Computed values

## orthorhombic BaAg (Pnma), (102)-oriented surface
r2SCAN results
work function: 2.5 eV

## cubic LiScAu2 (Fm-3m), (111)-oriented surface
r2SCAN+rVV10 results
work function: 3.3 eV

## tetragonal BaRu2P2 (I4/mmm), (001)-oriented surface
r2SCAN results
work function: 1.5 eV

## cubic Ca6GaAsO2 (Fm-3m), (110)-oriented surface
r2SCAN results
work function: 2.2 eV

## orthorhombic BaTh4Pt5 (Cmcm), (010)-oriented surface
r2SCAN+rVV10 results
work function: 2.4 eV

## cubic NiH (Fm-3m), (100)-oriented surface, ISPIN = 1
r2SCAN+rVV10 results
work function: 4.9 eV

## orthorhombic Ba3PtO (Pnma), (101)-oriented surface
r2SCAN+rVV10 results
work function: 2.5 eV

## tetragonal ScPdAs (P4/nmm), (001)-oriented surface
r2SCAN+rVV10 results
work function: 3.2 eV

## orthorhombic CsNi4S4 (Cmmm), (010)-oriented surface, ISPIN = 1
PBE results
work function: 1.9 eV

## AcAlGe (Imma), (011) surface
r2SCAN results
work function: 2.3 eV

## tetragonal Ti5AlSb2 (I4/mcm), (100)-oriented surface
r2SCAN results
work function: 4.2 eV

## cubic ThIr2 (Fd-3m), (100)-oriented surface
PBE results
work function: 3.4 eV

## monoclinic Ca2Ir2Si (C2/c), (111)-oriented surface
r2SCAN results
work function: 2.6 eV

## orthorhombic NaTa3N5 (Cmcm), (010)-oriented surface
PBE results
work function: 2.2 eV

## Cr3Si-type Nb3Al, (211)-oriented surface
PBE results
work function: 3.9 eV

## orthorhombic LiMgPd (Cmmm), (010)-oriented surface, alternative termination
r2SCAN results
work function: 3.8 eV